DFT results

[r2SCAN] Tm6UO12 (space group R-3) (remark: 4f levels left out): E_form (SOC) = -3.939 eV per atom
[r2SCAN] SrTmNpO6 (space group P-31c) (remark: 4f levels left out): E_form (SOC) = -3.261 eV per atom